1. Rh₅Ge₃, (100)-oriented film, roughly 14 angstroms thick: DFT (PBEsol) electronic DOS in a window of about ±0.2 eV centered on the Fermi energy 0.668 states/eV per atom
2. La2Ru2Ga2C, (100) film, about 13 Å thick (on the ordered crystal's own axes): DFT (r2SCAN) electronic DOS in a window of about ±0.2 eV centered on the Fermi energy 0.588 states/eV per atom
3. tetragonal HfIn₂(001) surface (space group I4₁/amd, no. 141), 20.1 Å thick film: MS-B86bl electronic DOS in a window of about ±0.2 eV centered on the Fermi energy 0.364 states/eV per atom
4. Au3Cu (space group R-3m): WC electronic DOS in a window of about ±0.2 eV centered on the Fermi energy 0.283 states/eV per atom, Fermi velocity averaged over the Fermi surface 12.13 10⁵ m/s